Calculated properties

tetragonal sodium yttrium gold oxide Na2YAuO3 in No. 123 by HSE => calculated minimum direct band gap 2.98 eV
monoclinic Ag2LiS3Sb in No. 9, gap: HSE06, wavelength: 589, thickness: 500 by an independent-particle absorption spectrum (r²SCAN+rVV10, shifted to HSE06's gap) => calculated absorption onset relative to the band gap 0.46 eV, variation of the optical absorption onset with polarisation 0.23 eV, absorption coefficient at 589 nm 0.00 per μm, maximum theoretical power conversion efficiency (PCE) of a solar absorber layer 500 nm thick 7.4 %, n at 589 nm 2.93, birefringence at 589 nm 0.227